Calculated properties

Task: estimate the HSE06 hybrid DFT result for interstitial hydrogen near the interface between amorphous Al2O3 and the underlying amorphous InGa3Zn2O8 (distance to interface 2 = 1.5 Å, in a-InGa3Zn2O8, CN(O) = 1 at q = +1, CN(Al) = 1 and CN(Zn) = 1 at q = -1) (remark: one site in one model; one charge is only metastable; the glass itself may hold the carrier; this method missed its lab check).
Answer: transition level above valence band of amorphous InGa3Zn2O8 (+1/-1) 3.72 eV, transition level below conduction band of amorphous InGa3Zn2O8 (+1/-1) -0.86 eV, transition level above valence band of amorphous Al2O3 (+1/-1) 3.34 eV and transition level below conduction band of amorphous Al2O3 (+1/-1) 2.10 eV

Q: What does HSE06 hybrid DFT give for a Ga vacancy with added 2 H near the interface of amorphous HfO2 on amorphous InGa3Zn2O8 (3.0 Å into the amorphous InGa3Zn2O8 from interface 1) (remark: one site in one model; the passivant doesn't stay bonded at the defect; includes a wider rearrangement of the stack; an unsure charge correction; this method missed its lab check)?
A: The transition level above valence band of amorphous InGa3Zn2O8 (+2/-1) is 1.85 eV.